DFT (r2SCAN) predicts that Si diffusion within the Σ5 symmetric tilt grain boundary with (310) boundary plane and [001] tilt axis in fcc Ir (remark: this method missed its lab check) has an E_seg relative to the most stable bulk Ir site (negative = bound) of -0.91 eV. DFT (r2SCAN) predicts that interface diffusion of Al along the Ir(111)‖3C-SiC(111) coincidence interface (Si-terminated 3C-SiC) (4:3 lattice match, 30° rotation, strains of 1.9% and 1.9% in SiC) (remark: this method missed its lab check; an idealized interface) has an E_seg relative to the most stable bulk Ir site (negative = bound) of -0.30 eV.